DFT results

gas-phase dissociation SiF(NMe2)2⁺ → SiF(NMe2)⁺ + NMe2; ωB97M-V//ωB97X-D3(BJ) (remark: not checked against measurements); dissociation energy D_0: 4.94 eV
the gas-phase dissociation Cu(OH)(dmap)⁻ (rearranged) → Cu(OH)⁻ + dmap, dmap: 1-dimethylamino-2-propoxo; ωB97M-V//ωB97X-D3(BJ) (remark: not checked against measurements; the double hybrid and the other functionals disagree); dissociation energy D_0: 4.14 eV